Within PBE0-D3(BJ), the gas-phase reaction SiI3N(C(CH3)(NCH(CH3)2))(CH(CH3)2) → SiI3N(C(CH3)(NCH(CH3)2))(CHCH3) + CH3 (remark: not checked against measurements) is found to have a reaction enthalpy at 298 K of 309.4 kJ mol⁻¹ and an entropy change of the reaction at 298 K and 1 bar of 185 J/(mol K).
the solution-phase reaction SiF2(NHSiH3)2 + H3PO4 → SiH3(NH2) + SiF2(NHSiH3)(OP(O)(OH)2) with water as the solvent (1 mol dm⁻³ in pure water, undissociated forms, no explicit solvent) was studied in DLPNO-CCSD(T)/CBS//B3LYP-D4 plus ωB97M-V/SMD solvation (remark: checked against only a few measurements), where its ΔG_rxn at 25 °C equals -18.8 kJ mol⁻¹.
the gas-phase reaction SiCl(CH3)3 + SiH(NH2)3 → SiH(CH3)3 + SiCl(NH2)3 (second reactant: a molecular model of a hydride on nitride; surface modeled: silicon nitride) was studied in transition-state theory with Eckart tunneling on PW6B95-D3(BJ)//ωB97X-D3(BJ) (remark: not checked against measurements), where its log10 of the high-pressure-limit rate constant (cm³ molecule⁻¹ s⁻¹) at 100 °C equals -34.5, its log10 of the high-pressure-limit rate constant (cm³ molecule⁻¹ s⁻¹) at 200 °C equals -30.4, its log10 of the high-pressure-limit rate constant (cm³ molecule⁻¹ s⁻¹) at 300 °C equals -27.8 and its log10 of the high-pressure-limit rate constant (cm³ molecule⁻¹ s⁻¹) at 400 °C equals -25.9.
Within HSE06 (partly with r2SCAN force constants) + T-matrix and Boltzmann transport, an Al_C center in beta-SiC (charge state +3, 2 unpaired electrons, off-site Al resembling a vacancy-interstitial pair, free-carrier scattering neglected, defect concentration 1 × 10²⁰ cm⁻³) (remark: the same calculation in r2SCAN missed its lab check on dopants that give free carriers; leaves out scattering by the defect's spin or reorientation; from a small supercell, whose images affect the defect strongly) is found to have an average phonon-defect scattering rate at 2 THz due to the mass difference only of 0.019 ns⁻¹, an average phonon-defect scattering rate at 3 THz due to the mass difference only of 0.11 ns⁻¹, an average phonon-defect scattering rate at 4 THz due to the mass difference only of 0.38 ns⁻¹, an average phonon-defect scattering rate at 6 THz due to the mass difference only of 2.8 ns⁻¹, an average phonon-defect scattering rate at 8 THz due to the mass difference only of 15 ns⁻¹ and an average phonon-defect scattering rate at 12 THz due to the mass difference only of 11 ns⁻¹.
Within r²SCAN, a H_i center in wurtzite GaN (spin state with total moment 1 μB for defect charge 0 and 0 μB for defect charge -1) (remark: one charge is never the lowest (negative U); such values missed their lab check) is found to have a PL band width W(0 K) for hole capture by the -1 state of 0.41 eV.
Within scalar-relativistic r2SCAN, an isolated pair of neutral Be and Sc atoms (lowest electronic state found) is found to have an energy of the HOMO with the atoms 2.2 Å apart of -3.75 eV.
Within RPBE on r2SCAN+rVV10 geometries, one Cr atom on substrate-free monolayer 1H-MoSe2 with a Mo-centred vacancy complex that includes all six Se neighbours, three from each face (remark: not checked against measurements; the empty opening is metastable; assumes that the spin changes freely; leaving the opening costs more; a lower state that displaces an atom of the sheet isn't counted) is found to have a penetration barrier through the sheet from the most stable site of 0.23 eV.
Within r²SCAN, vacancy-compensated Cd-doped Pca2₁ HfO2, Cd on 6.25% of cation sites and vacancies on 3.12% of O sites (0 GPa, Hf30Cd2O62 quasirandom supercell, single configuration, single domain, 1-axis on the long axis, 3-axis on the polarization vector as defined from cubic fluorite) (remark: not checked against measurements) is found to have an elastic stiffness coefficient c44 (Voigt notation) of 85 GPa, an elastic stiffness coefficient c55 (Voigt notation) of 79 GPa and an elastic stiffness coefficient c66 (Voigt notation) of 113 GPa.
Zn and Sn co-doped wurtzite GaN (12.5% and 12.5% of cation sites, respectively) (stress-free, Ga36Zn6Sn6N48 SQS supercell, one configuration, monodomain) was studied in r²SCAN (remark: not checked against measurements), where its e33 equals 0.85 C/m2, its e31 equals -0.46 C/m2, its e15 equals -0.30 C/m2 and its effective thin-film piezoelectric coefficient e31,f equals -0.69 C/m2.
the gas-phase dissociative electron attachment e⁻ + MeCpH → MeCp + H⁻ (parent molecule: 1-methylcyclopentadiene) was studied in CCSD(T)//ωB97X-D3(BJ) (remark: not checked against measurements), where its thermodynamic threshold energy at 0 K equals 2.73 eV.
Within LAK on r2SCAN geometries, an O atom (bonded to 3 In and 1 Ga; 2.54 Å from the defect) at an O vacancy holding one H (charge +1; as H on metal; the missing O was bonded to 3 In and 1 Ga; nearest metals Ga at 2.0 Å, In at 2.3 Å, In at 2.4 Å, In at 2.5 Å and In at 2.9 Å) in amorphous mixed oxide of indium, gallium and zinc in the atomic proportions 3:1:1 (remark: such values missed their lab check; a learned potential made the glass) is found to have a ¹⁷O quadrupolar coupling constant C_Q of -1.55 MHz.
the gas-phase ion-pair formation e⁻ + SnMe3(Me-amd) → SnMe2(Me-amd)⁺ + CH3⁻ + e⁻ (Me-amd: N,N'-dimethylacetamidinato) was studied in PBE0-D3(BJ)//ωB97X-D3(BJ) (remark: not checked against measurements), where its thermodynamic threshold energy at 0 K equals 7.62 eV.
Within DLPNO-CCSD(T)/CBS//B3LYP-D4 plus ωB97M-V/SMD solvation, hydrolysis of the Si–Sn bond in the SiGeSn cluster model SiF3-SnH3 by H2O in aqueous solution (+3 explicit H2O, pure H2O, associative) (remark: this method missed its lab check) is found to have a ΔG‡(25 °C, largest rise from reactants or any earlier minimum) of 65.4 kJ mol⁻¹ and a log₁₀(k_TST/s⁻¹) per bond (pure H₂O, 25 °C) of 1.3.
A Sc_Hf center in monoclinic HfO2 was studied in r2SCAN with HSE06 band edges + a polaron self-interaction correction (remark: a charge may not be stable; this method missed its lab check on levels), where its ZPL position for electron capture by a center of charge 0 equals 4.88 eV, its lattice relaxation energy for electron capture by the 0 charge state equals 1.06 eV, its average phonon energy for electron capture in charge state 0 equals 51 meV, its lower bound on the HR factor for electron capture at charge 0 equals 20.9, its classical electron capture barrier ΔEb (initial charge 0) equals 3.45 eV and its 300 K emission peak width (FWHM) for capture of a CBM electron by the 0 charge state equals 0.63 eV.
Within PBEsol on HSE06 geometries, a Zn_Si center in β-Si3N4 (P6_3/m) (charge 0, spin 1, about Cs symmetry, nucleus: Zn with 4 N at 1.89 to 1.99 Å, part of the defect, 1.95 Å from the atom with the most spin) (remark: the isotropic part lacks core polarization) is found to have an a_iso(⁶⁷Zn) of -11.4 MHz and a ⁶⁷Zn dipolar hyperfine coupling T (A∥ = a_iso + 2T) of -0.70 MHz.
Within r2SCAN-D4//ωB97X-D3(BJ), the reaction Mo(CO)2(PF3)(g) + e⁻ → Mo(CO)(PF3)⁻(g) + CO⁺(g) + e⁻ (remark: not checked against measurements) is found to have a thermodynamic threshold energy at 0 K of 15.13 eV.
the reaction Ir(EtCp)* + H* → Ir* + EtCpH* on Ir(211) (EtCpH: 1-ethylcyclopentadiene) was studied in RPBE//rev-vdW-DF2 (remark: this method puts whole depositions too far uphill), where its reaction energy with each species adsorbed separately equals 0.25 eV.
Within r2SCAN-D4//ωB97X-D3(BJ), gaseous CFCl (name: chlorofluoromethylene) (remark: not checked against measurements) is found to have a vertical electron affinity of 0.70 eV and a vertical electron detachment energy of the anion of 1.70 eV.
Within GGA-PBEsol, P42/nmc-phase ZrO2 with 6.25% Al cation substitution, charge-compensated by vacancies on 1.56% of O sites, plus uncompensated vacancies on another 3.12% of O sites (zero pressure, one Zr30Al2O61 SQS) (remark: the same calculation in r2SCAN+rVV10 missed its lab check) is found to have a mean static dielectric constant at fixed strain of 42.5, a lowest principal static κ at fixed strain of 22.3, a median principal value of the static relative permittivity tensor, constant strain of 48.4 and a largest principal static εr at constant strain of 57.0.
Within HSE, a single N-for-O substitution in amorphous-phase In2O3 (mean over 4 sites with 3 In around the replaced O) (remark: a learned potential made the glass; not checked against measurements, and a related check on crystals missed; a single hole may be bound too weakly) is found to have an effective U of the defect of 0.48 eV.
Within DD-PBE0 on HSE06 geometries, the As_Si–C_O complex in α-quartz SiO2 (P3_221) (spin-1/2 center with charge 0 and roughly C1 symmetry) is found to have a combined contribution of all arsenic atoms to the net spin magnetisation of 0.02 electrons, a combined contribution of all carbon atoms to the net spin magnetisation of 0.75 electrons, a combined contribution of all oxygen atoms to the net spin magnetisation of 0.20 electrons and a combined contribution of all silicon atoms to the net spin magnetisation of 0.04 electrons.
Within optB88-vdW//rev-vdW-DF2, the reaction Rh(hfac)(CO)2* + H* → Rh(CO)2* + Hhfac* on Rh(111) (Hhfac: hexafluoroacetylacetone (enol), hfac: hexafluoroacetylacetonate) (remark: this method puts whole depositions too far uphill) is found to have a reaction energy with each species adsorbed separately of 0.29 eV.
a 2-atom Al cluster on a single sheet of h-BN (lowest-lying isomer found, unreacted with the support) was studied in rev-vdW-DF2 (remark: the same calculation in r2SCAN+rVV10 missed its lab check), where its binding energy per atom relative to isolated adatoms (positive = bound) equals 0.71 eV, its dissociation energy for loss of one atom as an isolated adatom equals 1.42 eV, its formation energy per atom with respect to bulk metal equals 2.31 eV and its binding energy per atom relative to free atoms (positive = bound) equals 1.03 eV.
Within GGA-PBEsol, wurtzite Ga0.75Sc0.25N doped with 12.5% B on the cation sites (cell relaxed to zero stress, single Ga30Sc12B6N48 SQS, all units switched together via the layered hexagonal phase) (remark: not checked against measurements) is found to have a switching barrier Eb of 232.1 meV per formula unit and a relative energy of the reversed state (initial state = 0, dopants not redistributed) of -7.4 meV per formula unit.